Within r²SCAN, Ge_P in BaAl2P2 (P63/mmc) (doped with 6.25% germanium) is found to have an average DOS within approximately ±0.4 eV of the Fermi level of 0.116 states/eV per atom.
Ti2PBr (P-6m2) was studied in r²SCAN (remark: doubtful: the average over energy may be far from the value at the Fermi level itself, and can even change the other way), where its average DOS within approximately ±0.4 eV of the Fermi level equals 0.408 states/eV per atom.
Within LDA, O_N (next to 6 Mo) in WMo3N4 (P-6m2) (site fraction 1/16) is found to have an average DOS within approximately ±0.4 eV of the Fermi level of 0.428 states/eV per atom.
Te_Se (site 3 of 4) in NbMo3Se8 (Pmm2) (site fraction 1/16) was studied in r2SCAN+rVV10 (remark: doubtful), where its average DOS within approximately ±0.4 eV of the Fermi level equals 0.245 states/eV per atom.
Within SCAN, Cu_Pd in C15 Laves phase BaPd2 (site fraction 1/16) (remark: doubtful) is found to have an average DOS within approximately ±0.4 eV of the Fermi level of 0.295 states/eV per atom.
Within PBEsol, Ge_Si^{0} (site 1 of 2) in Si2CGe (Pmc21) (periodic cell with 32 atoms) is found to have an average DOS within approximately ±0.4 eV of the Fermi level of 0.104 states/eV per atom.
LiFeP (P4/nmm) was studied in r²SCAN, where its average DOS within approximately ±0.4 eV of the Fermi level equals 0.463 states/eV per atom.
Within PBE, Al_Au^{0} in LaAuAl3 (I4mm) (periodic cell with 25 atoms) is found to have an average DOS within approximately ±0.4 eV of the Fermi level of 0.269 states/eV per atom.
Within PBEsol, YTiSi (P4/nmm) is found to have an average DOS within approximately ±0.4 eV of the Fermi level of 1.076 states/eV per atom.
Within PBE+D3(BJ), PdTaNbS6 (Cm) is found to have an average DOS within approximately ±0.4 eV of the Fermi level of 0.161 states/eV per atom.
Ga_Al (next to 4 Cu and 4 Ir) in IrCoCuAl3 (P4mm) (site fraction 1/12) was studied in r²SCAN, where its average DOS within approximately ±0.4 eV of the Fermi level equals 0.226 states/eV per atom, its spin polarization P close to the Fermi level equals 3.82 %, its total spin moment ms of the cell equals 2.14 μB and its maximum spin magnetic moment on a single atom equals 0.754 μB.
LiTi3S6 (P-3m1) was studied in PBE (remark: doubtful), where its average DOS within approximately ±0.4 eV of the Fermi level equals 0.350 states/eV per atom.
Within LDA, CuO (P63mc) is found to have an average DOS within approximately ±0.4 eV of the Fermi level of 0.997 states/eV per atom.
Within PBE, V_Al^{0} (next to 6 Al and 6 Ni) in TiNi2Al3 (P-3m1) (periodic cell with 24 atoms) is found to have an average DOS within approximately ±0.4 eV of the Fermi level of 0.763 states/eV per atom.
N_S in iron thioindate (FeIn2S4) (I41/amd) (site fraction 1/16) was studied in PBEsol, where its average DOS within approximately ±0.4 eV of the Fermi level equals 0.369 states/eV per atom, its spin polarization P close to the Fermi level equals -76.58 % and its total spin moment ms of the cell equals 17 μB.
Within PBEsol, Fe3Co2Ni (P4/mmm) is found to have an average DOS within approximately ±0.4 eV of the Fermi level of 1.052 states/eV per atom, a spin polarization P close to the Fermi level of -69.94 % and a maximum spin magnetic moment on a single atom of 2.705 μB.